Within DFT-r2SCAN, the (100) surface of HgZnSeTe in Pmn21 (6.4 Å film) is found to have a surface energy per unit area of 0.23 J m⁻².
Sr substituting for K in KAuH3 in I4/mmm (1 in 8) was studied in AM05 (remark: doubtful), where its total spin moment per cell equals 0.006 Bohr magnetons and its largest local spin magnetic moment μ_spin equals 0.000 Bohr magnetons.
BaLiCdGa₂ in No. 5 was studied in DFT-PBEsol, where its calculated bandgap energy equals 0.00 eV.
Ir₃CuAl₄ in No. 123 was studied in SOGGA, where its D(E) averaged from about 0.4 eV below to about 0.4 eV above EF equals 0.209 states/eV per atom.